Calculated properties

pristine surface of amorphous InGaZnO4, C atom (bonded to 3 H and N; one of 8 alike) of intact adsorbed Zr(NMe2)4, surface coverage 0.86 nm⁻²; PBEsol ΔSCF on r2SCAN+rVV10 geometries (remark: not checked against measurements; one small patch, and a learned potential made the glass; partly dissociated, with a bond stretched by over 18%); C 1s XPS chemical shift referenced to carbon bonded to 3 H and N in gaseous tetrakis(dimethylamido)zirconium(IV): 0.21 eV
non-crystalline HfO2, reaction Hf-O + H2O → Hf-OH + H-O of one molecule with one Hf-O bond, one typical bond, r = 2.48 Å, θ(Hf–O–Hf) = 96°/138° to it, nearest neighbors of attacked Hf: 7 O, of leaving O: 3 Hf; r2SCAN+rVV10 (remark: this method missed its lab check on reaction energies; a learned potential made the glass; other bonds change too; the search is unsure in glasses with a metal; includes a lasting rearrangement of the glass; the search may have missed a lower form); reaction Gibbs energy at 25 °C and 1 bar partial pressure of each gas: 0.25 eV; reaction Gibbs energy at 400 °C and 1 bar partial pressure of each gas: 0.90 eV; reaction Gibbs energy at 900 °C and 1 bar partial pressure of each gas: 1.72 eV